N_O in the Ti3AlC(001)/m-HfO2(001)/Ti3AlC(001) stack, interface 1, m-HfO2 side, 4.6 Å from the electrode's surface plane, site bonded to 3 Hf, 7.5×10¹³ /cm² by LAK (remark: one site in one model) → stable charge state for EF at the electrode Fermi level -1 e, ΔN_Bader of the electrode due to the defect (positive for electrons gained) -0.28, Bader charge on N -1.82 e
substitutional F_O in the TiN(001)-electrode/a-HfO2/TiN(001)-electrode stack, in a-HfO2, 8.5 Å from the outermost atomic plane of the electrode at interface 1, coordinated by 3 Hf, 8.6×10¹³ cm⁻² by r2SCAN (remark: one site in one model) → stable charge state for EF at the electrode Fermi level 1 e, ΔN_Bader of the electrode due to the defect (positive for electrons gained) 0.41, Bader charge on F -0.82 e, shortest bond length of the F atom, to Hf 2.18 Å
La on Al's site in a stack of amorphous Al2O3 between W(110) electrodes with 6.2 more O per nm², 9.5 Å from the electrode's outer plane at interface 1, in the amorphous Al2O3, at a site bonded to 5 O, 8.8×10¹³ per cm² by LAK (remark: one site in one model) → stable charge state for EF at the electrode Fermi level 0.00 e
O vacancy in a stack of amorphous Al2O3 sandwiched between TiN(001) electrodes, in a-Al2O3, 8.7 Å from the outermost atomic plane of the electrode at interface 2, coordinated by 3 Al, 8.6×10¹³ cm⁻² by HSE06 (remark: one site in one model) → stable charge state for EF at the electrode Fermi level 0.00 e, ΔN_Bader of the electrode due to the defect (positive for electrons gained) -0.01, shortest Al···Al distance across the vacancy site 2.94 Å
O vacancy in an m-HfO2(010) stack contacted on both sides by Pt(111) electrodes, interface 2, m-HfO2 side, 9.7 Å from the electrode's surface plane, site bonded to 3 Hf, 9.4×10¹³ /cm² by LAK (remark: one site in one model; includes a false magnetism of the electrode) → stable charge state for EF at the electrode Fermi level 2 e, ΔN_Bader of the electrode due to the defect (positive for electrons gained) 0.85
O vacancy in a stack of amorphous HfO2 and amorphous SiO2 between TiN(001) electrodes with 1.7 more O per nm², 9.0 Å from the electrode's outer plane at interface 2 (with the amorphous SiO2) and 1.8 Å from the boundary between the oxides, in the amorphous SiO2, at a site bonded to 2 Si, 8.6×10¹³ per cm² by r2SCAN (remark: one site in one model; only metastable here) → stable charge state for EF at the electrode Fermi level 0.00 e, ΔN_Bader of the electrode due to the defect (positive for electrons gained) -0.01, shortest Si···Si distance across the vacancy site 2.43 Å
La on Al's site in a stack of amorphous Al2O3 between Ru(0001) electrodes, 8.9 Å from the electrode's outer plane at interface 2, in the amorphous Al2O3, at a site bonded to 4 O, 10.5×10¹³ per cm² by r2SCAN (remark: one site in one model; the defect moves or rebonds away from this site) → stable charge state for EF at the electrode Fermi level 0.00 e, ΔN_Bader of the electrode due to the defect (positive for electrons gained) 0.09, Bader charge on La 2.20 e, shortest bond length of the La atom, to O 2.27 Å
V_O defect in the TiN(001)–m-ZrO2(010)–TiN(001) sandwich, interface 1, m-ZrO2 side, 4.6 Å from the electrode's surface plane, site bonded to 3 Zr, 9.2×10¹³ /cm² by r2SCAN (remark: one site in one model; includes another atom's leaving its site; the charge is unsure) → stable charge state for EF at the electrode Fermi level 1 e